At the DD-PBE0 on HSE06 geometries level, Zn on a lattice site neighboring Ge on a lattice site in diamond cubic elemental silicon (charge 0, spin 1, about Cs symmetry, nucleus: Si with 4 Si at 2.36 to 2.37 Å, 7.73 Å from the atom with the most spin, mean of 2 alike) (remark: the ground state is unsure; the isotropic part lacks core polarization) shows an isotropic ²⁹Si hyperfine coupling a of -5.14 MHz and an axial ²⁹Si hyperfine coupling b (A∥ = a + 2b) of -2.21 MHz.